Computed values

[r2SCAN+rVV10] O-precovered Ru(0001) (0.25 ML, hcp sites, 2×2), C atom (bonded to O and Ru, and to 3 Ru of the surface; one of 2 alike) of intact adsorbed RuCpEt(CO)2, coverage 0.99 per nm² (remark: at best metastable, as a reacted form is lower): C-O bond distance = 1.24 Å, C-Ru bond distance = 1.98 Å, smallest r(C–Ru) to a substrate atom = 2.17 Å, longest C–Ru(surf) bond length = 2.26 Å, vertical distance above the highest heavy atom of the adsorbate-free surface = 0.5 Å
[r2SCAN+rVV10] adsorbate-free Rh(111), C atom (in C6H5CoO; bonded to O and Co, and to 3 Rh of the surface) of the adsorbed product of the step CoCp(CO)2 → Co(C5H5)(CO)* + CO*, coverage 1.01 per nm² (remark: the product may have lower forms): C-O bond distance = 1.23 Å, C-Co bond distance = 1.82 Å, smallest r(C–Rh) to a substrate atom = 2.10 Å, longest C–Rh(surf) bond length = 2.33 Å, vertical distance above the highest heavy atom of the adsorbate-free surface = 1.6 Å
[r2SCAN+rVV10] adsorbate-free Ir(111), C atom (in CO; bonded to O, and to Ir of the surface; one of 2 alike) of the adsorbed product of the step W(CO)5* → W(CO)4* + CO* (earlier: W(CO)6 dissociates at its bond to CO), coverage 0.98 per nm² (remark: the product may have lower forms): C-O bond distance = 1.15 Å, interatomic distance of the C-Ir bond (adsorbate to substrate) = 1.83 Å, vertical distance above the highest heavy atom of the adsorbate-free surface = 2.1 Å
[RPBE at r2SCAN's lattice] monoclinic HfO₂ in P2₁/c, no. 14, tantalum-carbon pair (Ta_Hf–C_O), charge +2, at a 3-fold site of O, C1 symmetry: d(C–O) at the defect = 1.449 Å
[r2SCAN+rVV10] α-cristobalite SiO₂ (101) with a trimethylsiloxy grafting density of 2.4 nm⁻² and a surface OH density of 2.4 nm⁻², C atom (in C5H2F6O2; bonded to O and 2 C, and to C of the surface) of reacted hexafluoroacetylacetone (enol) (turned into C6H5F6O2 (with CH3 from the slab, on Si)), coverage 0.61 per nm² (remark: one of several forms of this termination; other products may be lower): C-O bond distance = 1.43 Å, shortest C-C bond distance = 1.51 Å, longest C–C bond length = 1.54 Å, d(C_ads–C_surf) = 1.52 Å, vertical distance above the highest heavy atom of the adsorbate-free surface = -0.6 Å
[r2SCAN+rVV10] bare W(110), C atom (in C6H5CoO; bonded to O and Co, and to 3 W of the surface) of reacted CoCp(CO)2 (split into C6H5CoO (on W) and CO (on W)), coverage 0.88 per nm² (remark: other products may be lower): C-O bond distance = 1.38 Å, C-Co bond distance = 1.95 Å, smallest r(C–W) to a substrate atom = 2.05 Å, longest C–W(surf) bond length = 2.25 Å, vertical distance above the highest heavy atom of the adsorbate-free surface = 1.3 Å
[r2SCAN+rVV10] amorphous Al₂O₃ with a surface OH density of 7.2 nm⁻², C atom (bonded to O and 2 C) of intact adsorbed acetone, coverage 0.90 per nm² (remark: one small patch, and a learned potential made the glass; the surface is metastable, as it has a lower form): C-O bond distance = 1.24 Å, shortest C-C bond distance = 1.48 Å, longest C–C bond length = 1.49 Å, vertical distance above the highest heavy atom of the adsorbate-free surface = 1.0 Å